Simulation summary

Mg3BN3 in P4/mmm, C substituting for N (6-fold site), 1 in 24 by HSE06 => calculated largest energy gap near the Fermi level 0.646 eV, calculated ε(lowest unoccupied) − ε(highest occupied) 0.000 eV, net magnetic moment of the simulation cell (spin only) 1 μ_B, largest on-site spin moment 0.291 μ_B
Ta2Nb2Ir5 in Immm, No. 71 by HSE06 => enthalpy of formation -0.70 eV per atom
Pt5NiAs in Pmmm, No. 47, Sn_As, 1 in 4 by HSE06 => DOS near E_F (about ±0.4 eV) 0.368 states/eV per atom, net magnetic moment of the simulation cell (spin only) 0.000 μ_B, largest on-site spin moment 1.602 μ_B
GeSi4 in I41/a, No. 88, neutral V_Ge, 40-atom cell by GFN1-xTB (tight binding) => calculated ε(lowest unoccupied) − ε(highest occupied) 0.000 eV
W3SeS in Cmcm, No. 63 by optB88-vdW => DOS near E_F (about ±0.4 eV) 0.731 states/eV per atom
CaRh2GaGe in P4/nmm by HSE06 => calculated band gap E_g 0.00 eV
yttrium iodide, Hf_Y in a sheet, 1 in 8 by LDA => electron affinity (EA) 4.08 eV
NbMoCoAl9 in P312, No. 149, neutral Nb_Al (site 1 of 4), 36-atom cell, from the pure elements by HSE06 (remark: doubtful: it includes the strain energy of another functional's geometry) => energy of formation -2.26 eV
Ca2Co3O8 in C2/m, No. 12 by HSE06 => magnetization M 0.23 Bohr magnetons per atom
TaPt in P4/nmm, No. 129, (1 1 0)-oriented surface, 11.8 Å film by HSE06 => WF 4.81 eV
Si2Te3, neutral Te-on-Si antisite (4-fold site) in a sheet, 30-atom cell, Si-rich by PET-OMat-S (machine-learned potential) => energy of formation 0.99 eV
YBO2Se in Cmc21, No. 36, (1 0 0)-oriented surface, 5.6 Å film by LDA => electron affinity (EA) 2.53 eV